We ran r2SCAN with HSE06 band edges on S vacancy in CoSbS (Pbca) (in the growth that favours it most) (remark: further charges may be stable) and found that its E_form (EF at midgap) is 2.50 eV. When the Mg_Y defect in orthorhombic perovskite YScO3 is calculated with r2SCAN with HSE06 band edges, the 0–0 transition energy for electron capture starting from charge state 0 is 5.45 eV, the dFC (electron capture, initial charge state 0) is 1.41 eV, the ⟨ħω⟩ (e⁻ capture, initial q = 0) is 57 meV, the Huang–Rhys factor (lower bound) for electron capture in the 0 charge state is 24.8, the classical electron capture barrier for charge state 0 is 2.88 eV and the luminescence band maximum for radiative capture of an electron by the defect with charge 0 is 4.04 eV. When a random alloy of Sr3V1.5P0.5O8 (R-3m) is calculated with HSE, the Ec(k ≈ (0.38, 0, 1.13)) − E_VBM is 5.44 eV and the band gap to the lowest conduction state at the zone centre (Γ) is 5.57 eV. When a (001)-oriented Y4Zr3O12 surface (P-1) (outermost layer 2 O, subsurface Zr) is calculated with r²SCAN, the surface energy γ is 1.38 J/m2.